Simulation summary

monoclinic hafnium oxide (space group P21/c), (001) slab, 10.3 Å film by DFT (PBEsol) -> electron affinity 3.37 eV [experiment: HfO2 (phase not stated): electron affinity = 2.5 eV]
BiSbTe3 (space group R3m), sheet, 2 layers by PBEsol+D3(BJ) (remark: doubtful) -> electron affinity 4.33 eV
indium antimonide (InSb), (110) slab, 11.5 Å film by HSE06 hybrid DFT -> electron affinity 3.69 eV [experiment: electron affinity = 4.59 eV (single crystal, (110) face, photoelectric threshold minus gap)]
trigonal ordered Si0.5Ge0.25Sn0.25 (space group P3m1), (11-20) slab, 4.1 Å film, hydrogen-capped by DFT (PBEsol) -> electron affinity 3.04 eV
Janus SnSSe, 2D sheet, 2 layers by r²SCAN+D3(BJ) (remark: doubtful) -> electron affinity 5.53 eV
rhombohedral Bi1 I6 Sb1 (space group R3), 2D sheet, 2 layers by HSE06 hybrid DFT -> electron affinity 3.81 eV
InAl2Sb3 (space group I-4m2), (100) surface, 11.1 Å film by DFT (PBEsol) -> electron affinity 4.28 eV
rhombohedral As1 Ga1 In1 N1 (space group R3m), (11-20) slab, 5.6 Å film by PBE+D3 -> electron affinity 4.45 eV
rhombohedral Pb1 Sb2 Te4 (space group R-3m), 2D sheet, 2 layers by r²SCAN+rVV10 -> electron affinity 4.29 eV
Sc2BiO4Br (space group P4/mmm), (101) surface, 7.2 Å film by r2SCAN meta-GGA -> electron affinity 2.34 eV
geikielite (MgTiO3) (space group R-3), (0001) surface, 14.0 Å film by HSEsol -> electron affinity 1.47 eV
monoclinic In4 S1 Se1 Te2 (space group Pm), 2D sheet, 2 layers by DFT-LDA -> electron affinity 4.77 eV
aluminum nitride (AlN), (10-10) slab, 8.1 Å film by DFT (PBE) -> electron affinity 3.11 eV [experiment: AlN (P63mc): electron affinity = 1.9 eV]
monoclinic ordered Sb2Se1.5Te1.5 (space group Pm), 2D sheet, 1 layer by r²SCAN+D4 (remark: doubtful) -> electron affinity 4.09 eV
monoclinic ZrSnS4 (zirconium tin sulfide) (space group P2/m), 2D sheet, 1 layer by r2SCAN meta-GGA -> electron affinity 6.28 eV
θ-Al2O3 (space group C2/m), (100) surface, 5.8 Å film by HSE06 hybrid DFT -> electron affinity 2.29 eV [experiment: Al2O3 (phase not stated): electron affinity = 1.35 eV]
monoclinic Al3 As3 Ga2 P2 (space group Cm), (010) slab, 5.9 Å film by PBE+D3 -> electron affinity 5.03 eV
ordered Mo0.25W0.75S2, 2D sheet by HSEsol -> electron affinity 3.98 eV
cubic rubidium bromide (RbBr) (space group Pm-3m), (110) slab, 22.4 Å film by r2SCAN meta-GGA -> electron affinity 0.75 eV
monoclinic Bi4 Sb2 Te9 (space group C2/m), 2D sheet, 2 layers by rVV10 -> electron affinity 4.72 eV
monoclinic B2 Mg1 O6 Sr2 (space group C2/m), (100) slab, 11.8 Å film by DFT (PBEsol) -> electron affinity 1.03 eV
beta-gallium selenide (space group P63/mmc), 2D sheet, 1 layer by PBE+D3(BJ) -> electron affinity 3.77 eV [experiment: GaSe (phase not stated): electron affinity = 3.35 eV]
monoclinic Ba2ZnO3 (barium zinc oxide) (space group C2/c), (001) slab, 18.7 Å film by HSE06@PBE -> electron affinity 1.40 eV
rhombohedral Br6 Cd1 Ge1 (space group R3), 2D sheet, 3 layers by PBE+D3 (remark: doubtful) -> electron affinity 5.41 eV
tetragonal I1 Nd1 O1 (space group P4/nmm), 2D sheet, 1 layer by r²SCAN+D3(BJ) -> electron affinity 4.87 eV
rock salt sodium fluoride (space group Fm-3m), (001) slab, 9.3 Å film by revPBE+D3(BJ) -> electron affinity 1.02 eV
tetragonal ordered Al0.5Ga0.5N (space group P-4m2), (100) slab, 7.9 Å film by r²SCAN+D3(BJ) -> electron affinity 3.42 eV
BiSbSe2Te (space group R3m), sheet, 3 layers by r²SCAN+D4 (remark: doubtful) -> electron affinity 4.67 eV
orthorhombic vanadium(III) oxychloride (VOCl) (space group Pmmn), 2D sheet, 1 layer by r²SCAN+rVV10 -> electron affinity 5.44 eV
wurtzite cadmium oxide, (11-20) slab, 3.6 Å film by HSEsol -> electron affinity 4.25 eV
monoclinic ordered Sn0.5Ge0.5O2 (space group P21/c), (001) slab, 9.8 Å film by HSE06@PBE -> electron affinity 6.53 eV
B1 lithium chloride, (110) slab, 19.7 Å film by DFT (PBEsol) -> electron affinity 1.47 eV